DFT-PBEsol gives HfMo2N3 (P-6m2) (-2.4% biaxial strain in the (0001) plane) a volume per atom of 10 Å³/atom.